Simulation summary

Calculations on Hf1 Sr2 Te4 (Pbam, #55) with rev-vdW-DF2 (remark: doubtful: it includes the strain energy of another functional's geometry) yield an enthalpy of formation of -1.4 eV atom⁻¹.

Calculations on Al1 Ga3 N3 Sb1 (Amm2, #38) with r²SCAN yield an enthalpy of formation of -0.2 eV atom⁻¹.

With PBEsol, we obtain for Al1 Ni4 (I4/m, #87) a volume of 11 A^3/atom.

With PBEsol, we obtain for Ir7 Ti1 (Fm-3m, #225) (-1% biaxial strain in the (001) plane) a min. optical phonon freq. at Γ (imag. as negative) of 103.8 cm^-1.

Calculations on Ga1 La3 Mg2 (Cmmm, #65) with r²SCAN yield an e-ph coupling constant of 0.785 and a mean free path of electrons at 300 K of 1.656 nm.

With HISS+SOC, we obtain for La2 Ru1 Sr1 Y1 (P4/mmm, #123) a DOS within ~0.2 eV of EF of 0.734 states/eV per atom.

With HSE06+D3(BJ), we obtain for HfZrS3Te (P3m1) an enthalpy of formation of -1.6 eV atom⁻¹.

With PBEsol, we obtain for Pb3 S2 Se4 Sn3 (C2, #5) an isotropic shear modulus μ (Hill approximation) of 30.73 GPa, a Hill Young's modulus EH of 78.00 GPa, a max. Γ phonon freq. (computed cell) of 199.9 cm^-1, a Poisson's ratio (Voigt–Reuss–Hill average) of 0.269, a longitudinal wave speed cL in a polycrystal of 3.694 km s⁻¹ and a polycrystalline transverse sound velocity of 2.077 km s⁻¹.

With mBEEF, we obtain for As3 La3 Lu1 Sb3 Y2 (Cm, #8) (remark: doubtful: it includes the strain energy of another functional's geometry) an enthalpy of formation of -1.5 eV atom⁻¹.

Calculations on Mo1 N2 Ru1 Ti1 V1 (C2, #5) with PBEsol (remark: doubtful: it relaxed to a cell whose proportions differ from the given one's by over 8%) yield a volume of 11 A^3/atom.

Calculations on Au1 I1 Rb2 (Fm-3m, #225) (on the lattice of Cs2AuI) with ωB97X yield a calculated Eg^dir of 7.075 eV.

Calculations on Ag1 H4 Mo1 N1 Se4 (I-4, #82) with vdW-DF-C09 yield a hole effective mass (harmonic mean over directions) of 0.888 m_e.